Computed values

Q: What does r2SCAN give for tetragonal YNi2Ge3 (I4/mmm, #139)?
A: The modulus of rigidity is 61 GPa and the tensile modulus is 158 GPa.

Task: estimate the r2SCAN result for chalcopyrite CuBS2.
Answer: modulus of rigidity 69 GPa and tensile modulus 175 GPa

Task: estimate the r2SCAN result for tetragonal Hf2ZrSb (P42/mmc, #131).
Answer: modulus of rigidity 34 GPa and tensile modulus 94 GPa

Q: What does r2SCAN+rVV10 give for InGeTe3 (P-31m)?
A: The modulus of rigidity is 15 GPa and the tensile modulus is 39 GPa.

Q: What does r2SCAN give for orthorhombic Pd8InBi2 (Immm, #71)?
A: The modulus of rigidity is 38 GPa and the tensile modulus is 103 GPa.

Task: estimate the r2SCAN result for orthorhombic ThWSi2 (Pnma, #62).
Answer: modulus of rigidity 73 GPa and tensile modulus 188 GPa

Task: estimate the r2SCAN result for SrHfP2 (R-3m).
Answer: modulus of rigidity 57 GPa and tensile modulus 140 GPa

Task: estimate the r2SCAN+U result for rhombohedral Y3VO6 (R-3, #148).
Answer: modulus of rigidity 26 GPa and tensile modulus 73 GPa